strontium gold phosphide Sr2AuP (space group R-3m, no. 166) | r2SCAN+rVV10 | atomic volume: 30.8 A^3/atom
lithium palladium telluride LiPdTe (space group F-43m, no. 216) | r2SCAN | mass density: 6.73 g/cm^3 | energy above the convex hull of competing phases: 60 meV atom⁻¹ | E_coh per atom: 3.36 eV atom⁻¹ | N(EF): 0.50 per eV per atom